crystal  functional  mean density of states in a window of roughly ±0.4 eV centred on EF [states/eV per atom]
η2-AlCu  r2SCAN  0.198